DFT results

When BeCd3Se4 (I-42m) is calculated with N12, the computed bandgap is 1.11 eV.
When Sn₃Ba₂O₈ (C2/m) ((001) plane strained biaxially by -1.5%) is calculated with HSE06, the computed bandgap is 3.96 eV.
When AgBaP (P6̄m2) is calculated with HSE06, the computed bandgap is 0.70 eV.
We ran AM05 on TeSe₃O (P1) ((010) plane strained biaxially by +2%) and found that its computed bandgap is 1.31 eV.